Computed values

rev-vdW-DF2 gives the SiH3F adsorbate on Mo(111) (remark: some starts fell apart, so it may be short-lived) a nearest surface Mo distance from adsorbate Si of 2.45 Å, a nearest surface Mo distance from adsorbate H of 1.88 Å, a F-Si bond length of the adsorbed species of 1.63 Å and a maximum Si-H bond length within the adsorbate of 1.76 Å.